DFT results

Task: estimate the HSE06 result for V_O in a-In-Ga-Zn-O (In:Ga:Zn = 10:1:1) (mean over sites) (remark: a learned potential made the glass; not checked against measurements).
Answer: lowest single-hop barrier (charge +2, the vacancy moves) 0.51 eV

Q: What does DD-PBE0 give for interstitial hydrogen in amorphous indium gallium zinc oxide (In:Ga:Zn = 1:4:1) (mean over sites) (remark: a learned potential made the glass; not checked against measurements)?
A: The lowest single-hop barrier (charge +1, the proton moves to another O) is 0.71 eV.

Task: estimate the DD-PBE0 result for an interstitial H2 molecule in amorphous In-Ga-Zn oxide (In:Ga:Zn = 1:2:1) (mean over sites beside voids) (remark: a learned potential made the glass; not checked against measurements).
Answer: lowest single-hop barrier (charge 0, from H2 to one H on metal and a hydroxyl) 0.56 eV and lowest single-hop barrier (charge 0, H2 moves to another place) 0.95 eV

Q: What does HSE06 give for O-site vacancy in 3:1 In:Ga amorphous oxide (cation atomic ratio) (mean over sites) (remark: a learned potential made the glass; not checked against measurements)?
A: The lowest single-hop barrier (charge +2, the vacancy moves) is 0.48 eV.

Task: estimate the r2SCAN result for V_O in a-In-Ga-Zn-O (In:Ga:Zn = 3:1:1) (mean over sites) (remark: a learned potential made the glass; not checked against measurements).
Answer: lowest single-hop barrier (charge +2, the vacancy moves) 0.55 eV

Task: estimate the HSE06 result for H interstitial defect in a low-density amorphous InGaZnO4 network (5.24 g cm⁻³) (mean over 3 sites with 2 Zn around the site) (remark: a learned potential made the glass; not checked against measurements; in r2SCAN it would probably ionise first at some sites; a larger cell would probably lower r2SCAN's barrier at some sites).
Answer: lowest single-hop barrier (charge -1, from H on metal to a hydroxyl) 1.49 eV

Task: estimate the HSE06 result for V_O in a-In-Ga-Zn-O (In:Ga:Zn = 1:3:6) (mean over 3 sites with 4 Zn around the O site) (remark: a learned potential made the glass; not checked against measurements).
Answer: lowest single-hop barrier (charge +2, the vacancy moves) 0.54 eV

Q: What does HSE06 give for interstitial hydrogen in amorphous indium gallium zinc oxide (In:Ga:Zn = 2:1:2) (mean over 3 sites with 1 In + 2 Zn around the hydroxyl's O) (remark: a learned potential made the glass; not checked against measurements)?
A: The lowest single-hop barrier (charge +1, the proton moves to another O) is 0.79 eV.

Q: What does DD-PBE0 give for interstitial H in amorphous In-Ga-Zn oxide (In:Ga:Zn = 5:1:3) (mean over sites) (remark: a learned potential made the glass; not checked against measurements; in r2SCAN it would probably ionise first at some sites; a larger cell would probably lower r2SCAN's barrier at some sites)?
A: The lowest single-hop barrier (charge -1, H moves among the metals) is 0.78 eV.

Task: estimate the HSE06 result for interstitial molecular H2 in amorphous gallium zinc oxide (Ga:Zn = 2:1) (mean over sites beside voids) (remark: a learned potential made the glass; not checked against measurements).
Answer: lowest single-hop barrier (charge 0, H2 moves to another place) 0.80 eV and lowest single-hop barrier (charge 0, from H2 to one H on metal and a hydroxyl) 0.79 eV

Task: estimate the r2SCAN result for vacant O site in amorphous In2O3 (mean over sites) (remark: a learned potential made the glass; not checked against measurements).
Answer: lowest single-hop barrier (charge +2, the vacancy moves) 0.60 eV

Q: What does HSE06 give for O-site vacancy in 1:2 Ga:Zn amorphous oxide (cation atomic ratio) (mean over 9 sites with 1 Ga + 2 Zn around the O site) (remark: a learned potential made the glass; not checked against measurements)?
A: The lowest single-hop barrier (charge +2, the vacancy moves) is 0.86 eV.